[revTPSS] YbPO4 (space group I41/amd): lattice constant a = 6.870 Å, lattice constant c = 5.992 Å [lab value: a = 6.816, c = 5.966 Å (tetragonal)]